First-principles data

cesium silver zirconium selenide Cs2Ag2ZrSe4 (P1) by PBEsol => energy relative to the C222 order with 100% unlike pairs 121.5 meV/atom
cesium copper hafnium selenide Cs2Cu2HfSe4 (P2), C222 order with 50% unlike pairs by SCAN+rVV10 (remark: doubtful: it includes the strain energy of another functional's geometry) => energy relative to the C222 order with 100% unlike pairs 42.33 meV/atom